DFT results

The reaction O-[C2H6ClSi]* + MoCl5 → O-MoCl4* + [C2H6ClSi]Cl at a full inhibitor layer of dichlorodimethylsilane (bound by SiMe2Cl2 + H* → SiC2H6Cl* + HCl; 2.8 per nm²), less one molecule per cell, on amorphous SiO2 surface with an OH density of 4.1 nm⁻² (in-plane cell area 1.45 nm²) was studied in HSE06-D3(BJ)//r2SCAN+rVV10 (remark: not checked against measurements; from a constrained structure, not a true saddle; one patch of a glass that a learned potential made; the slab has a lower form; the true top may be higher), where its E_TS − E(separated reactants) equals 0.48 eV and its activation energy from the adsorbed state equals 1.33 eV. Within rev-vdW-DF2//r2SCAN+rVV10, the reaction Ru(EtCp)(NC4H4) → Ru(EtCp)* + NC4H4* (Ru(EtCp)(NC4H4) = (ethylcyclopentadienyl)(pyrrolyl)ruthenium) on clean (0001) facet of Ru (in-plane cell area 1.01 nm²) (remark: r2SCAN+rVV10 missed its lab check on barriers; a higher saddle may lie on the way; crowded by its periodic images) is found to have an E_TS − E(separated reactants) of -3.17 eV. The reaction Hf(NMe2)4 → C8H23HfN4* + H* (by C-H scission; Hf(NMe2)4 = tetrakis(dimethylamido)hafnium) at a full inhibitor layer of 1-hexyne (bound by BuCCH → C6H9* + ½ H2; 5.4 per nm²) on bare W(110) (1.48 nm² cell) was studied in optB88-vdW//r2SCAN+rVV10 (remark: not checked against measurements; from a constrained structure, not a true saddle), where its E_TS − E(separated reactants) equals 4.26 eV, its activation energy from the adsorbed state equals 5.10 eV and its increase in TS energy caused by the inhibitor, relative to the uninhibited surface, each at its best site equals 7.18 eV. The reaction [C11H19O2]* + MoO2Cl2 → Cl* + [C11H19O2]MoO2Cl at a full inhibitor layer of 2,2,6,6-tetramethyl-3,5-heptanedione (enol) (bound by Hthd + NH2* → C11H19O2* + NH3; 1.7 per nm²) on amorphous Si3N4 with 4.3 NH2 and 4.3 NH per nm² (1.16 nm² cell) was studied in optB88-vdW//r2SCAN+rVV10 (remark: not checked against measurements; from a constrained structure, not a true saddle; its edge-sharing tetrahedra may be unusually reactive; one patch of a glass that a learned potential made; the slab has a lower form), where its E_TS − E(separated reactants) equals 2.82 eV and its activation energy from the adsorbed state equals 3.34 eV.